Computed values

Zn4Te2SSe (Cm) / PET-MAD-S 1.6 (machine-learned potential) / formation energy from the elements -0.72 eV/atom
Pt4Ag3Sn (I4/mmm) / MACE-MPA-0 (machine-learned potential) / elastic modulus C44 55.64 GPa / ν_VRH 0.358 / longitudinal acoustic velocity (polycrystalline average) 3.641 km s⁻¹ / shear sound speed (polycrystalline) 1.713 km s⁻¹ / Debye characteristic temperature from elastic data 223.7 K
PbHgAg2S2Te2 (C2) / PET-MAD-S 1.6 (machine-learned potential) / volume per atom 29.7 Å3/atom
CrRaS2 (P4/nmm), no spin / DFT (PBEsol) / electronic density of states near the Fermi level (within about 0.4 eV) 1.479 states/eV per atom / energy relative to the FM-initialized state 1114 meV per Cr atom